{"formula": "GdPdIn4 intermetallic", "sg": "P21/m", "xc": "PBE+U", "net magnetic moment μ [Bohr magnetons per atom]": 0.00}